According to SevenNet-l3i5 (machine-learned potential), P_O (site 1 of 3) in KLaTa₂O₆ (Cmmm, #65) (1 in 18) has an energy of substitution of 4.45 eV.
According to SCAN, Zn_Co in full-Heusler TiCo₂Sn (1 in 16) (remark: doubtful: it includes the strain energy of another functional's geometry) has an energy of substitution of 1.35 eV.